First-principles data

crystal & case & theory & remark & result \\
\hline
gas-phase dissociative electron attachment e⁻ + PPhCl2 → PCl2 + Ph⁻ & - & PBE0-D3(BJ)//ωB97X-D3(BJ) & not checked against measurements & thermochemical threshold at 0 K 2.38 eV \\
organosilicate glass (SiCOH) with two methyl groups to three Si (modelled as Si27C18O45H54) & reaction Si-CH3 + H2O → Si-OH + CH4 of one molecule with one Si-CH3 bond, at one 1.83 Å bond picked for a low transition state, with the attacked Si bonded to 3 O and 1 C, and the leaving C to 3 H and 1 Si at angles of 111°, 111° and 111° to the bond & r2SCAN on r2SCAN+rVV10 geometries & the same calculation in r2SCAN+rVV10 missed its lab check on reaction energies; the glass is a bond-switching model & ΔE$_r$ (free gas + empty glass → reacted glass + free gaseous byproduct, < 0 if favorable) -1.23 eV \\
unsupported (001) nanosheet comprising 6 cationic layers of orthorhombic Pca21-ZrO$_2$ & polar axis c, with 2 × (O added as a peroxide) on each face per 27 Å² cell, faces named by its polarization as cut & PBEsol on r2SCAN+rVV10 geometries & not checked against measurements & bulk energy of the parent phase with respect to monoclinic P21/c bulk 52.3 meV per cation \\
reaction Pt(CH2CHCH2)2(g) + SiH2I2(g) → PtSi(s) + 2 CH3CHCH2(g) + I2(g) & - & RPBE//rev-vdW-DF2 & this method missed its lab check, putting depositions too far uphill & electronic reaction energy ΔE$_r$ -1.70 eV; reaction free energy at 200 °C with each gas at 1 bar -2.33 eV; reaction free energy at 300 °C with each gas at 1 bar -2.49 eV; reaction free energy at 400 °C with each gas at 1 bar -2.64 eV \\
interstitial H near the interface of SiO$_2$ on Si$_{0.75}$Ge$_{0.25}$(110) strained to Si & Si$_{0.75}$Ge$_{0.25}$ side of interface 2, 8.5 Å in, coordinated by 2 Si when charged +1 and by 1 Si when charged -1 & HISS & one site in one model; a metastable level in HSE06; the same calculation in HSE06 missed its lab check & trap energy E$_T$ − E$_V$ for the +1/0 transition, with respect to the Si$_{0.75}$Ge$_{0.25}$ valence band 1.05 eV; trap energy E$_T$ − E$_V$ for the 0/-1 transition, with respect to the Si$_{0.75}$Ge$_{0.25}$ valence band 0.41 eV \\
the reaction Ru(CH2CHCH2)2(cod)(g) + 5/3 chd(g) → Ru(s) + 5/3 cyclo[CH2CH2CH2CH2CHCH](g) + 14/3 CH2CCH2(g) & chd: 1,3-cyclohexadiene, cod: 1,5-cyclooctadiene & ωB97M-V with measured sublimation enthalpies & this method missed its lab check & heat of reaction at 298 K (ΔH) 4.27 eV \\
anatase-type TiO$_2$ with Ti-site co-doping by 2 Al and 2 Ta per 8 formula units & lowest-energy configuration found, zero stress & DFT (PBEsol) & the same calculation in r2SCAN+rVV10 missed its lab check; these methods wrongly put other TiO2 phases below rutile & relative phase energy E − E(rutile) -47.2 meV per formula unit \\
the gas-phase dissociative ionization e⁻ + Ir(Me-amd)(C2H4) → Ir(Me-amd)⁺ + C2H4 + 2 e⁻ & Me-amd: N,N'-dimethylacetamidinato & r2SCAN-D4//ωB97X-D3(BJ) & not checked against measurements & thermochemical threshold at 0 K 8.66 eV \\